Calculated properties

When Ti substituting for Ga in In3GaO6 in No. 146 (1/4 substitution) is calculated with DFT-PBE, the substitutional energy is -3.1 eV.
When TlBi2 in No. 191 is calculated with DFT (r2SCAN), the average DOS within approximately ±0.2 eV of the Fermi level is 0.474 states/eV per atom and the mean magnitude of the group velocity on the Fermi surface is 10.46 10⁵ m/s.